Crystal & Symmetry & Case & Method & Work function [eV] \\
\hline
Ni2Cu3Zn4Ga & P4/mmm & (110) surface, no spin & DFT-r2SCAN & 4.80 \\